A surface Ga atom (bonded to 4 O, and to O of the adsorbate; 2.3 Å below the adsorbate-free surface's top heavy atom) beside intact adsorbed MeOH on amorphous InGaZnO4 surface with OH at an areal density of 6.9 nm⁻² (adsorbed at an areal density of 0.86/nm²) was studied in HSE06 ΔSCF on r²SCAN+rVV10 geometries (remark: its lab check passed, but had no case like this; one small patch, and a learned potential made the glass; the surface is metastable, as it has a lower form; its calibration, in a metal, may not carry over; at best metastable, as a reacted form is lower), where its core-level Ga 2p3/2 binding energy (from the vacuum level of the adsorbate-free surface, calibrated to one measured line) equals 1122.43 eV.